First-principles data

isolated slab with 6 metal-atom layers built from bulk P21/c HfO$_{2}$ in the (010) orientation, with 1 × (3 O replaced by 2 N) on each face per 26 Å² cell by one-shot HSE06 on r²SCAN+rVV10 orbitals and geometries (remark: not checked against measurements) → γ$_{surf}$ (mean of both faces, relative to the crystal and free NH3 and H2O at 0 K) 4.84 J/m², excess energy over the bulk monoclinic (P21/c) polymorph and free NH$_{3}$ and H$_{2}$O molecules at 0 K 1327.3 meV per cation, ΔE$_{rxn}$ for the bare film reacting with NH$_{3}$ to release H$_{2}$O, per 3 O exchanged for 2 N (negative = exothermic) 5.608 eV, ionization energy shift with respect to the bare film (referenced to the bulk band edge, average of both faces) 0.01 eV